gaseous Se(CF3)Cl⁻, doublet, anion of: chloro(trifluoromethyl)selenium by ωB97X-D3(BJ) → Se-C internuclear distance 1.928 angstrom, Se-Cl internuclear distance 2.722 angstrom, C–Se–Cl angle 91 °
Ru (space group P63/mmc, no. 194), alternating A- and B-type close-packed steps on the (0001) surface, non-reconstructed (01-19) vicinal with single-height steps separating terraces of width 10.5 Å, per-step average over the alternating pair by PBEsol (remark: such dipoles came out smaller than the few measured ones) → electric dipole moment of one repeat length of step (positive for work function change ΔΦ < 0) 0.199 D